Calculated properties

| Crystal | Space group | Method | Absorption of a small sphere in water (400 to 700 nm) [μm²/μm³] | Absorption of a small sphere in water (700 to 1350 nm) [μm²/μm³] |
|---|---|---|---|---|
| Ca-Pd-Zn compound Ca2Pd2Zn | C2/c | DFT-r2SCAN | 29 | 6.3 |
| Mg-Ti-Co-Pt compound MgTiCoPt | F-43m | DFT-r2SCAN | 11 | 4.1 |
| Y-Cu-Zn compound Y2Cu5Zn12 | R-3m | DFT-r2SCAN | 21 | 2.9 |
| ordered Cu3Sn0.5Ge0.5 | Pmm2 | DFT-r2SCAN | 15 | 6.0 |
| Y-Au-Al compound Y2Au3Al6 | P-62m | DFT-r2SCAN | 14 | 6.3 |
| hafnium cobalt boride (HfCo5B2) | Immm | DFT-r2SCAN | 13 | 4.5 |
| Sr-Ru-Zn compound SrRuZn3 | C2/m | DFT-r2SCAN | 18 | 5.8 |
| La6Ge2SiSe3 | C2/m | r²SCAN+rVV10 | 14 | 7.5 |
| Sr-Ir-Al compound SrIr2Al10 | Cmcm | DFT-r2SCAN | 9.6 | 3.2 |
| neodymium iridium phosphide (NdIrP) | I4_1md | DFT-r2SCAN | 18 | 6.0 |
| V-Ru-Rh compound V4Ru4Rh5 | I4/m | DFT-r2SCAN | 6.2 | 2.2 |
| Gd-Y-Ag-In compound GdYAgIn | F-43m | DFT-r2SCAN | 19 | 6.6 |
| barium zinc bismuth arsenide (Ba2ZnBiAs) | Cmc2_1 | r²SCAN+rVV10 | 9.5 | 1.9 |
| strontium iron zirconium oxide (Sr2FeZrO6) | Fm-3m | r²SCAN+U | 4.1 | 25 |
| Sr-Ir-Ga-Sn compound SrIr2GaSn | P4/nmm | DFT-r2SCAN | 19 | 5.6 |
| Hf-Pd-Pt compound HfPdPt6 | P4/mmm | DFT-r2SCAN | 11 | 4.6 |
| holmium rhodium silicide (HoRhSi) | Pnma | DFT-r2SCAN | 15 | 6.5 |
| lanthanum nickel silicide (La3Ni2Si4) | C2/m | DFT-r2SCAN | 17 | 6.6 |
| Ba3Pt3Zn | Cmcm | DFT-r2SCAN | 19 | 8.9 |
| lithium praseodymium germanide (LiPrGe2) | Pnma | DFT-r2SCAN | 11 | 4.9 |
| La2NiIr | Amm2 | DFT-r2SCAN | 13 | 4.2 |
| samarium copper phosphide (SmCuP2) | I4/mmm | DFT-r2SCAN | 16 | 6.3 |
| ScNbSi | I4/mmm | DFT-r2SCAN | 15 | 6.0 |
| Y-Au-Bi compound Y2Au2Bi | P4/mbm | r²SCAN+rVV10 | 18 | 4.3 |
| calcium zinc tantalum nitride (Ca4ZnTa3N8) | R-3m | DFT-r2SCAN | 6.2 | 13 |
| Mg-Pd-Ga compound MgPd2Ga5 | Immm | DFT-r2SCAN | 12 | 3.5 |
| Sc-Cu-In compound ScCu4In | F-43m | DFT-r2SCAN | 15 | 1.7 |
| Y3RuIn5 | P-62m | DFT-r2SCAN | 13 | 6.6 |
| Y2Nb3Si4 | P21/c | DFT-r2SCAN | 13 | 5.2 |
| Ag3Te2Se | Immm | DFT-r2SCAN | 44 | 1.4 |
| Ca-Pd-Pt-In compound CaPdPtIn2 | P4/nmm | DFT-r2SCAN | 29 | 4.4 |
| Zr-Nb-Sn compound ZrNb2Sn | Cmcm | DFT-r2SCAN | 14 | 5.1 |